First-principles data

| formula | space group | theory | result |
|---|---|---|---|
| monoclinic Ac5Nb2O12 | C2/m, #12 | r²SCAN | energy above hull 8 meV/atom; cohesive energy 6.88 eV/atom; density 7.77 g/cm³; formation energy with spin-orbit coupling -3.474 eV/atom |
| orthorhombic NaAg3F4 | Pmmn, #59 | r²SCAN shifted to the HSE06 gap | calculated onset above band gap 0.94 eV; onset of direct absorption at 10 per μm 3.87 eV; direct absorption at 589 nm 0.00 per μm; efficiency of an ideal solar cell 0.5 μm thick by direct absorption 4.2 % |
| Cs2Tl2MnCl6 | C2/m | HSE06 | sizes of the largest moments within atomic spheres (Mn) 4.53 μB |
| Ag2Ga3Sn | Cmcm | r²SCAN | unscreened plasma energy of free electrons 6.12 eV; least unscreened plasma energy over polarisations 5.29 eV; lowest plasmon 12.68 eV; plasmonic quality −ε1/ε2 at 633 nm 1.1; sunlight absorbed by an opaque piece 19 %; daylight through a 10 nm film 14 % |
| monoclinic KHgIBr2 | P21/m, #11 | r²SCAN+rVV10 shifted to the HSE06 gap | onset of direct absorption at 1 per μm 3.03 eV; calculated onset above band gap 0.02 eV; onset of direct absorption at 10 per μm 3.63 eV; direct absorption at 589 nm 0.00 per μm; efficiency of an ideal solar cell 0.5 μm thick by direct absorption 4.1 % |
| monoclinic MnVS4 | P2/m, #10 | r²SCAN+rVV10 | mean Bader charge (Mn) 1.31 e; mean Bader charge (V) 1.60 e; mean Bader charge (S) -0.73 e |
| hexagonal Hf3Te4 | P63/m, #176 | r²SCAN+rVV10 | states at the Fermi level per eV per atom of its element (Hf 5d) 0.63; states at the Fermi level per eV per atom of its element (Te 5s) 0.007; states at the Fermi level per eV per atom of its element (Te 5p) 0.079 |
| tetragonal Zr2FeRh | P4/mmm, #123 | r²SCAN + SOC | magnetic anisotropy constant -0.28 MJ/m³; magnetic anisotropy energy -0.12 meV per magnetic atom; spin magnetisation 0.15 T |
| orthorhombic VIr2Pd | Ama2, #40 | r²SCAN | states at Fermi level with spin-orbit coupling 0.70 per eV per atom |
| orthorhombic Sb3O7F | Cmmm, #65 | r²SCAN | mean Bader basin volume (Sb) 8.5 Å³; mean Bader basin volume (O) 13.2 Å³; mean Bader basin volume (F) 12.7 Å³ |
| rhombohedral YbPuO4 | R-3m, #166 | r²SCAN+U | formation energy -3.35 eV per atom |
| rhombohedral CaTiSb(PO4)3 | R3c, #161 | r²SCAN | elastic constant (C11) 115 GPa; elastic constant (C12) 71.3 GPa; elastic constant (C13) 56.8 GPa; elastic constant (C33) 161 GPa; elastic constant (C44) 44.0 GPa; elastic constant (C14) -9.3 GPa |